Simulation summary

We ran MS1 on the AgBi2Se3Cl (0 1 0) surface in P2_1/m (slab thickness = 8.2 Å) (remark: doubtful: it includes the strain energy of another functional's geometry) and found that its surface energy σ is 0.24 J/m².

We ran PET-MAD-S 1.6 (machine-learned potential) on the point defect Ge_Ni (q = 0) (13-fold site) in Ni2Ge in P-62m (Ge-rich case, periodic cell with 27 atoms) and found that its formation energy E_f is 1.01 eV.

When the Cs2VF4 (1 0 0) surface in I4/mmm (slab thickness = 8.5 Å) is calculated with r²SCAN (remark: not the ground state), the surface energy σ is 0.42 J/m².

When Hf3GeCN in P-3m1 is calculated with HSE, the B_0 is 197 GPa.

We ran DFT-LDA on the CsTeSe3 (0 0 1) surface in P2_1/c (slab thickness = 19.6 Å) (remark: doubtful: it includes the strain energy of another functional's geometry) and found that its surface energy σ is 0.19 J/m².

When the NiAu4Zn3 (1 1 0) surface in P4/mmm (slab thickness = 4.4 Å) is calculated with SOGGA (remark: doubtful: it includes the strain energy of another functional's geometry), the surface energy σ is 1.17 J/m².

When the point defect Cu_Rh in La2Rh3Au in R-3m (on 1 of 12 sublattice sites) is calculated with HSE, the density of states N(E) averaged over approximately E_F ± 0.4 eV is 0.518 states/eV per atom.

When the (10-10) surface of MgCu5 in R32 (5.2 Å film) is calculated with HSE, the density of states N(E) averaged over approximately E_F ± 0.2 eV is 0.321 states/eV per atom.

When the point defect Mg_Sn (q = 0) in Mg3Ir2RhSn3 in P-62m (supercell of 27 atoms) is calculated with r²SCAN, the average displacement of first-nearest-neighbor atoms away from the defect site is -0.004 Å and the maximum host-atom displacement is 0.047 Å.

When Li substituting for Si in Ni2SiO4 in Fd-3m (1 in 4) is calculated with HSE, the substitution energy is 7.68 eV.

When the point defect v_O (q = 0) (site 2 of 2) in Mg2VO3 in Immm (48 atoms per supercell, pure elements as reference) is calculated with r²SCAN, the formation energy E_f is 6.45 eV.

When a vanadium dopant on a manganese site in MnCoNi2 in P4/mmm (on 1 of 8 sublattice sites) is calculated with r²SCAN (remark: doubtful), the substitution energy is 0.22 eV.

We ran r²SCAN on SnSeTe in C2/m and found that its density of states N(E) averaged over approximately E_F ± 0.2 eV is 0.363 states/eV per atom.

When a (100) film of CuNb2O6 (about 11 Å thick (on the ordered crystal's own axes), with S for the outermost O) is calculated with r²SCAN, the maximum local spin moment is 0.689 μB.

When a neutral Ag vacancy (14-fold site) in Mg4Ag3Ge in R-3m (32-atom cell, from the pure elements) is calculated with HSE (remark: doubtful: it includes the strain energy of another functional's geometry), the formation energy E_f is 0.41 eV.

We ran r²SCAN on the MgZn4Se5 (1 0 0) surface in I-4 (slab thickness = 18.0 Å) and found that its surface energy σ is 0.80 J/m².

We ran DD-PBE0 on the point defect In_Al in beta-AgAlO2 (on 1 of 8 sublattice sites) and found that its theoretical largest spacing between adjacent energy levels near the Fermi level is 2.944 eV and its theoretical highest occupied to lowest unoccupied eigenvalue gap is 2.944 eV. In the lab, undoped AgAlO2 (orthorhombic β, Pna21) shows a band gap of 2.95 eV.

When the point defect W_i (q = 0) in YW4O12 in I4/mmm (34 atoms per supercell, pure elements as reference) is calculated with HSE (remark: doubtful: it includes the strain energy of another functional's geometry), the formation energy E_f is 5.80 eV.

When the Zr8Au (1 0 1) surface in I4/mmm (slab thickness = 11.6 Å) is calculated with GGA-PBEsol, the surface energy σ is 1.81 J/m².

We ran HSE on the Mg2AuGaSe4 (1 0 0) surface in I-42m (slab thickness = 14.8 Å) and found that its IP is 6.62 eV.

We ran PET-OMAD-S (machine-learned potential) on PdPtGe in P63mc (remark: without LO-TO splitting) and found that its highest phonon wavenumber at q = 0 (without LO–TO splitting) is 231 1/cm.

When the Y3RhGa3Sn2 (10-10) surface in P-62m (slab thickness = 12.4 Å) is calculated with GGA-PBEsol, the theoretical band-gap energy is 0.00 eV.

When the Cs4BeP2 (10-10) surface in R-3m (slab thickness = 5.2 Å) is calculated with GGA-PBEsol, the IP is 1.38 eV.

We ran r²SCAN+rVV10 on GaAl2Te3 in C2/m (remark: doubtful: it includes the strain energy of another functional's geometry) and found that its formation enthalpy is -0.44 eV per atom.

We ran r²SCAN on the point defect P_Se in Ag2AlBSe4 in I-4 (on 1 of 16 sublattice sites) and found that its a-axis lattice constant is 5.835 Å, its c lattice constant is 10.15 Å, its mean distance between the dopant and the closest atom is 1.941 Å and its atomic volume change ΔΩ/Ω_0 is -1.063 %.

We ran TPSS on SrNbNO2 in I4cm (remark: doubtful: the pseudopotential, basis or grid may have caused an error) and found that its V/N is 13.7 Å^3/atom.

We ran GGA-PBEsol on a neutral Pd vacancy (site 1 of 4) in MgTi2Pd9 in P4/mmm (48-atom cell) and found that its density of states N(E) averaged over approximately E_F ± 0.4 eV is 0.585 states/eV per atom.

When the point defect Gd_Zr in c-Zr3N4 (on 1 of 12 sublattice sites) is calculated with r²SCAN0, the theoretical highest occupied to lowest unoccupied eigenvalue gap is 0.000 eV.

We ran HSE on a neutral Ga-on-Zr antisite (site 2 of 2) in ZrCuGa in P-6m2 (36-atom cell) and found that its density of states N(E) averaged over approximately E_F ± 0.4 eV is 0.328 states/eV per atom.

When Zn substituting for Cu in Ca4Cu in P-421c (12.5% Zn) is calculated with r²SCAN, the density of states N(E) averaged over approximately E_F ± 0.4 eV is 0.911 states/eV per atom.

When the point defect V_Zr (q = 0) (3-fold site) in Zr4GaC3 in P6_3/mmc (supercell of 48 atoms) is calculated with r²SCAN, the density of states N(E) averaged over approximately E_F ± 0.4 eV is 0.253 states/eV per atom.

When the point defect Ag_Pt (q = 0) in Ba4PtAg2 in P-1 (35 atoms per supercell, pure elements as reference) is calculated with MS0 (remark: doubtful: it includes the strain energy of another functional's geometry), the formation energy E_f is 1.26 eV.